Simulation summary

amorphous ternary oxide containing indium and gallium in a mole ratio of 1 to 5, Ga atom (bonded to 4 O; 3.42 Å from the defect) at interstitial H (charge +1; as a hydroxyl; nearest metals Ga at 2.5 Å, Ga at 2.6 Å, In at 2.8 Å, Ga at 2.8 Å and In at 2.9 Å)
functional: r²SCAN
remark: not checked against measurements; a learned potential made the glass; without the cell's charged background, about 0.2 eV higher per unit of positive charge; with the core hole its sign may differ
initial-state ΔBE(Ga 1s) vs. the Ga mean in the defect-free film: 0.13 eV
Ga 1s binding energy shift in the initial-state approximation, relative to the same atom without the defect: 0.11 eV

amorphous ternary oxide containing gallium and zinc in a mole ratio of 1 to 5, Ga atom (neighbours O at 1.82, 1.84 and 1.85 Å; H at 1.64 Å; nearest metal Zn at 2.89 Å; 1.64 Å from the defect) at an O vacancy holding one H (charge +1; as H on metal; the missing O was bonded to 1 Ga and 3 Zn; nearest metals Ga at 1.7 Å, Zn at 2.0 Å, Zn at 2.3 Å, Zn at 2.4 Å and Zn at 3.4 Å)
functional: r²SCAN
remark: not checked against measurements; a learned potential made the glass; without the cell's charged background, about 0.2 eV higher per unit of positive charge; with the core hole its sign may differ
initial-state ΔBE(Ga 1s) vs. the Ga mean in the defect-free film: 0.35 eV
Ga 1s binding energy shift in the initial-state approximation, relative to the same atom without the defect: 0.91 eV

amorphous Ga2O3, Ga atom (bonded to 4 O; 2.32 Å from the defect) at interstitial H (charge -1; as a hydroxyl; nearest metals Ga at 2.3 Å, Ga at 2.3 Å, Ga at 2.4 Å, Ga at 2.5 Å and Ga at 2.9 Å)
functional: r²SCAN
remark: not checked against measurements; a learned potential made the glass; metals trap two of the electrons; includes a lasting rearrangement of the glass; without the cell's charged background, about 0.2 eV higher per unit of positive charge; with the core hole its sign may differ
initial-state ΔBE(Ga 1s) vs. the Ga mean in the defect-free film: 0.10 eV
Ga 1s binding energy shift in the initial-state approximation, relative to the same atom without the defect: 0.31 eV

amorphous In-Ga-Zn oxide (In:Ga:Zn = 2:3:1), Ga atom (neighbours O at 1.87, 1.87, 1.97 and 2.01 Å; H at 1.69 Å; nearest metal Ga at 3.19 Å; 1.69 Å from the defect) at an O vacancy with one H 4.2 Å away (charge -1; as H on metal; the missing O was bonded to 2 In and 2 Ga; the metals nearest to the vacant site are In at 1.6 Å, Zn at 1.8 Å, Ga at 1.9 Å, Ga at 3.1 Å and Ga at 3.6 Å)
functional: r²SCAN
remark: not checked against measurements; a learned potential made the glass; it may ionize in a larger cell; metals trap two of the electrons, and in HSE06 such forms are almost never as stable as charge +1; without the cell's charged background, about 0.2 eV higher per unit of positive charge; with the core hole its sign may differ
initial-state ΔBE(Ga 1s) vs. the Ga mean in the defect-free film: -0.48 eV
Ga 1s binding energy shift in the initial-state approximation, relative to the same atom without the defect: -0.29 eV

non-crystalline In–Ga–Zn oxide with [In]:[Ga]:[Zn] = 1:3:6, Ga atom (bonded to 4 O; 2.75 Å from the defect) at interstitial H (charge -1; as H on metal; nearest metals Zn at 1.7 Å, Ga at 1.9 Å, Ga at 2.8 Å, In at 2.8 Å and Zn at 2.9 Å)
functional: r²SCAN
remark: not checked against measurements; a learned potential made the glass; usually not the lowest form at this charge; without the cell's charged background, about 0.2 eV higher per unit of positive charge; with the core hole its sign may differ
initial-state ΔBE(Ga 1s) vs. the Ga mean in the defect-free film: -0.23 eV
Ga 1s binding energy shift in the initial-state approximation, relative to the same atom without the defect: 0.03 eV

amorphous ternary oxide containing gallium and zinc in a mole ratio of 5 to 1, Ga atom (bonded to 4 O; 3.48 Å from the defect) at an O vacancy holding one H (charge -1; as H on metal; the missing O was bonded to 3 Ga; nearest metals Ga at 1.6 Å, Ga at 1.7 Å, Ga at 2.2 Å, Ga at 3.2 Å and Ga at 3.3 Å)
functional: r²SCAN
remark: not checked against measurements; a learned potential made the glass; metals trap two of the electrons; without the cell's charged background, about 0.2 eV higher per unit of positive charge; with the core hole its sign may differ
initial-state ΔBE(Ga 1s) vs. the Ga mean in the defect-free film: 0.16 eV
Ga 1s binding energy shift in the initial-state approximation, relative to the same atom without the defect: -0.09 eV

amorphous ternary oxide containing indium and gallium in a mole ratio of 1 to 2, Ga atom (with a share of the trapped electrons; neighbours O at 1.90, 1.91 and 1.95 Å; nearest metal In at 2.69 Å; 1.46 Å from the defect) at an O vacancy holding one H (charge -1; as H on metal; the missing O was bonded to 1 In and 2 Ga; nearest metals Ga at 1.5 Å, In at 1.6 Å, Ga at 2.3 Å, Ga at 3.3 Å and In at 3.4 Å)
functional: r²SCAN
remark: not checked against measurements; a learned potential made the glass; metals trap two of the electrons, and in HSE06 such forms are almost never as stable as charge +1; without the cell's charged background, about 0.2 eV higher per unit of positive charge; with the core hole its sign may differ
initial-state ΔBE(Ga 1s) vs. the Ga mean in the defect-free film: -0.07 eV
Ga 1s binding energy shift in the initial-state approximation, relative to the same atom without the defect: 0.05 eV

non-crystalline In–Ga–Zn oxide with [In]:[Ga]:[Zn] = 1:1:4, Ga atom (bonded to 4 O; 3.65 Å from the defect) at an O vacancy holding one H (charge -1; as H on metal; the missing O was bonded to 1 Ga and 2 Zn; nearest metals Ga at 1.6 Å, Zn at 1.7 Å, Zn at 2.3 Å, Zn at 3.1 Å and Zn at 3.2 Å)
functional: r²SCAN
remark: not checked against measurements; a learned potential made the glass; metals trap two of the electrons, and in HSE06 such forms are almost never as stable as charge +1; without the cell's charged background, about 0.2 eV higher per unit of positive charge; with the core hole its sign may differ
initial-state ΔBE(Ga 1s) vs. the Ga mean in the defect-free film: 0.31 eV
Ga 1s binding energy shift in the initial-state approximation, relative to the same atom without the defect: 0.14 eV

amorphous In-Ga-Zn oxide (In:Ga:Zn = 1:4:1), Ga atom (bonded to 4 O; to 5 O without the defect; 3.70 Å from the defect) at an O vacancy holding one H (charge -1; as H on metal; the missing O was bonded to 3 Ga; nearest metals Ga at 1.5 Å, Ga at 2.1 Å, Ga at 2.4 Å, Ga at 3.7 Å and Ga at 3.8 Å)
functional: r²SCAN
remark: not checked against measurements; a learned potential made the glass; metals trap two of the electrons, and in HSE06 such forms are almost never as stable as charge +1; without the cell's charged background, about 0.2 eV higher per unit of positive charge; with the core hole its sign may differ
initial-state ΔBE(Ga 1s) vs. the Ga mean in the defect-free film: 0.07 eV
Ga 1s binding energy shift in the initial-state approximation, relative to the same atom without the defect: 0.17 eV

amorphous Ga-Zn oxide (Ga:Zn = 1:2), Ga atom (bonded to 4 O; 3.39 Å from the defect) at an O vacancy (charge 0; the missing O was bonded to 1 Ga and 3 Zn; nearest metals Ga at 1.4 Å, Zn at 2.0 Å, Zn at 2.4 Å, Zn at 2.5 Å and Ga at 3.4 Å)
functional: r²SCAN
remark: not checked against measurements; a learned potential made the glass; includes a lasting rearrangement of the glass; with the core hole its sign may differ
initial-state ΔBE(Ga 1s) vs. the Ga mean in the defect-free film: -0.53 eV
Ga 1s binding energy shift in the initial-state approximation, relative to the same atom without the defect: -0.52 eV

amorphous ternary oxide containing indium and gallium in a mole ratio of 1 to 1, Ga atom (with a share of the trapped electrons; neighbours O at 1.89, 1.91 and 1.93 Å; nearest metal Ga at 2.58 Å; 1.56 Å from the defect) at an O vacancy holding one H (charge -1; as H on metal; the missing O was bonded to 1 In and 2 Ga; nearest metals Ga at 1.6 Å, Ga at 1.6 Å, In at 2.3 Å, In at 3.4 Å and Ga at 3.6 Å)
functional: r²SCAN
remark: not checked against measurements; a learned potential made the glass; metals trap two of the electrons, and in HSE06 such forms are almost never as stable as charge +1; without the cell's charged background, about 0.2 eV higher per unit of positive charge; with the core hole its sign may differ
initial-state ΔBE(Ga 1s) vs. the Ga mean in the defect-free film: 0.19 eV
Ga 1s binding energy shift in the initial-state approximation, relative to the same atom without the defect: 0.17 eV

amorphous ternary oxide containing gallium and zinc in a mole ratio of 2 to 1, Ga atom (bonded to 4 O; 3.46 Å from the defect) at interstitial H (charge +1; as a hydroxyl; nearest metals Ga at 2.4 Å, Ga at 2.5 Å, Zn at 2.5 Å, Ga at 2.6 Å and Ga at 3.4 Å)
functional: r²SCAN
remark: not checked against measurements; a learned potential made the glass; includes a lasting rearrangement of the glass; without the cell's charged background, about 0.2 eV higher per unit of positive charge; with the core hole its sign may differ
initial-state ΔBE(Ga 1s) vs. the Ga mean in the defect-free film: -0.08 eV
Ga 1s binding energy shift in the initial-state approximation, relative to the same atom without the defect: 0.23 eV

amorphous ternary oxide containing gallium and zinc in a mole ratio of 1 to 1, Ga atom (bonded to 4 O; to 5 O without the defect; 2.91 Å from the defect) at interstitial H (charge -1; as a hydroxyl; nearest metals Zn at 2.4 Å, Zn at 2.5 Å, Ga at 2.6 Å, Zn at 2.7 Å and Ga at 2.9 Å)
functional: r²SCAN
remark: not checked against measurements; a learned potential made the glass; metals trap two of the electrons; without the cell's charged background, about 0.2 eV higher per unit of positive charge; with the core hole its sign may differ
initial-state ΔBE(Ga 1s) vs. the Ga mean in the defect-free film: 0.15 eV
Ga 1s binding energy shift in the initial-state approximation, relative to the same atom without the defect: 0.00 eV

non-crystalline In–Ga–Zn oxide with [In]:[Ga]:[Zn] = 10:1:1, Ga atom (bonded to 4 O; 3.20 Å from the defect) at interstitial H (charge -1; as a hydroxyl; nearest metals In at 2.7 Å, In at 2.8 Å, In at 2.8 Å, In at 3.0 Å and In at 3.0 Å)
functional: r²SCAN
remark: not checked against measurements; a learned potential made the glass; metals trap two of the electrons, and in HSE06 such forms are almost never as stable as charge +1; includes a lasting rearrangement of the glass; without the cell's charged background, about 0.2 eV higher per unit of positive charge; with the core hole its sign may differ
initial-state ΔBE(Ga 1s) vs. the Ga mean in the defect-free film: -0.03 eV
Ga 1s binding energy shift in the initial-state approximation, relative to the same atom without the defect: -0.07 eV

non-crystalline In–Ga–Zn oxide with [In]:[Ga]:[Zn] = 4:1:1, Ga atom (bonded to 4 O; 3.94 Å from the defect) at an O vacancy (charge +2; the missing O was bonded to 3 In; nearest metals In at 2.3 Å, In at 2.4 Å, In at 2.8 Å, In at 3.6 Å and In at 3.6 Å)
functional: r²SCAN
remark: not checked against measurements; a learned potential made the glass; includes a lasting rearrangement of the glass; without the cell's charged background, about 0.2 eV higher per unit of positive charge; with the core hole its sign may differ
initial-state ΔBE(Ga 1s) vs. the Ga mean in the defect-free film: 0.14 eV
Ga 1s binding energy shift in the initial-state approximation, relative to the same atom without the defect: 0.01 eV

amorphous InGaZnO4 quenched at 3 K/ps, Ga atom (with a share of the trapped electrons; neighbours O at 1.86, 1.87 and 1.91 Å; nearest metal In at 2.64 Å; 2.58 Å from the defect) at an O vacancy holding one H (charge -1; as H on metal; the missing O was bonded to 1 In, 1 Ga and 1 Zn; nearest metals Zn at 1.7 Å, In at 2.0 Å, Ga at 2.6 Å, Ga at 3.4 Å and Ga at 3.6 Å)
functional: r²SCAN
remark: not checked against measurements; a learned potential made the glass; metals trap two of the electrons, and in HSE06 such forms are almost never as stable as charge +1; without the cell's charged background, about 0.2 eV higher per unit of positive charge; with the core hole its sign may differ
initial-state ΔBE(Ga 1s) vs. the Ga mean in the defect-free film: 0.17 eV
Ga 1s binding energy shift in the initial-state approximation, relative to the same atom without the defect: 0.07 eV